Calculated properties

bare TiN(100), reaction [C6H6N]* + ZrCp(NMe2)3 → NMe2* + [C6H6N]Zr(C5H5)(NMe2)2 (ZrCp(NMe2)3 = (cyclopentadienyl)tris(dimethylamido)zirconium) at a full inhibitor layer of aniline (bound by aniline → C6H6N* + ½ H2; 4.5 per nm²), 1.78 nm² cell, gas at 10 Pa by transition-state theory on optB88-vdW//r2SCAN+rVV10 (remark: not checked against measurements; from a constrained structure, not a true saddle; its electronic state is in doubt; with estimated vibrations) -> log10 of the surface reaction rate constant relative to the adsorbed state, k in s⁻¹, T = 250 °C -47.5
O-precovered Mo(110) (θ = 0.5 ML, threefold hollows, 2×1 structure), reaction Ru(tmm)(CO)3 → RuC6H6O2* + CO* (Ru(tmm)(CO)3 = tricarbonyl(trimethylenemethane)ruthenium) at a full inhibitor layer of (dimethylamino)trimethylsilane (bound by SiMe3(NMe2) → SiC3H9* + C2H6N*; 1.1 per nm²), less one molecule per cell,, 1.82 nm² surface unit cell, gas-phase pressure of 10 Pa by transition-state theory on rev-vdW-DF2//r2SCAN+rVV10 (remark: not checked against measurements; from a constrained structure, not a true saddle; with estimated vibrations) -> log10 of the surface reaction rate constant relative to the adsorbed state, k in s⁻¹, T = 250 °C 12.0
a-HfO₂ at 6.7 OH nm⁻² with surface-bound O-MoH(C₅H₅)₂* from the Cp2MoH2 + O-H* step with H₂ elimination, reaction MoH(C5H5)2* + H2 → MoH2(C5H5)* + CpH, 1.19 nm² surface unit cell, gas-phase pressure of 10 Pa by transition-state theory on HSE06-D3(BJ)//r2SCAN+rVV10 (remark: not checked against measurements; a lower path may exist; one patch of a glass that a learned potential made; the reference surface relaxed to a lower form; with estimated vibrations) -> log10 of the surface reaction rate constant relative to the adsorbed state, k in s⁻¹, T = 250 °C -4.6
bare cubic TaN(100), distorted, reaction HfCpCl3 → C5H4Cl3Hf* + H* (by C-H scission, with the H going to the surface's N; HfCpCl3 = trichloro(cyclopentadienyl)hafnium), 1.54 nm² surface unit cell, gas-phase pressure of 10 Pa by transition-state theory on rev-vdW-DF2//r2SCAN+rVV10 (remark: this method missed its lab check on sticking probabilities; a structure isn't fully relaxed; its electronic state is in doubt; the ideal slab's distortion is peculiar to this cell; with estimated vibrations) -> log10 of the surface reaction rate constant relative to the adsorbed state, k in s⁻¹, T = 250 °C 1.0
(0001) face of AlN with NH₂ on three quarters of the surface aluminum atoms and NH₃ on the remainder, after MoO₂Br₂ converts one N-H* site to N-MoO₂Br* with loss of HBr, reaction MoO2Br* + H2 → MoHOBr(OH)*, 1.00 nm² surface unit cell, gas-phase pressure of 10 Pa by transition-state theory on ωB97M-V//r2SCAN+rVV10 (remark: not checked against measurements; the adsorbed and transition states count from slightly different forms of the surface; the polar slab has an unscreened field; the precursor's own reaction is doubtful; the reference surface relaxed to a lower form; with estimated vibrations) -> log10 of the surface reaction rate constant relative to the adsorbed state, k in s⁻¹, T = 250 °C -3.9
bare Ru(0001), reaction [C2H5S]* + Hf(NMe2)4 → NMe2* + [C2H5S]Hf(NMe2)3 (Hf(NMe2)4 = tetrakis(dimethylamido)hafnium) at a full inhibitor layer of diethyl disulfide (bound by Et2S2 → 2 C2H5S*; 2.5 per nm²), less one molecule per cell,, 1.57 nm² cell, gas at 10 Pa by transition-state theory on optB88-vdW//r2SCAN+rVV10 (remark: not checked against measurements; an unconfirmed saddle; with estimated vibrations) -> log10 of the surface reaction rate constant relative to the adsorbed state, k in s⁻¹, T = 250 °C 4.8
clean Co(0001), reaction Ru(acac)2(CO)2 → Ru(acac)2(CO)* + CO* (Ru(acac)2(CO)2 = bis(acetylacetonato)dicarbonylruthenium), 1.47 nm² surface unit cell, gas-phase pressure of 10 Pa by transition-state theory on optB88-vdW//r2SCAN+rVV10 (remark: r2SCAN+rVV10 missed its lab check on sticking probabilities; crowded by its periodic images; the adsorbed molecule has a nearly broken bond; with estimated vibrations) -> log10 of the surface reaction rate constant relative to the adsorbed state, k in s⁻¹, T = 250 °C 8.4
clean W(110), reaction Hf(NMe2)4 → Hf(NMe2)3* + NMe2* (Hf(NMe2)4 = tetrakis(dimethylamido)hafnium) at a full inhibitor layer of hexanethiol (bound by HexSH → C6H13S* + ½ H2; 6.1 per nm²), 1.48 nm² surface unit cell, gas-phase pressure of 10 Pa by transition-state theory on optB88-vdW//r2SCAN+rVV10 (remark: not checked against measurements; from a constrained structure, not a true saddle; the inhibitors move aside, over an unknown barrier; with estimated vibrations) -> log10 of the surface reaction rate constant relative to the adsorbed state, k in s⁻¹, T = 250 °C -119.4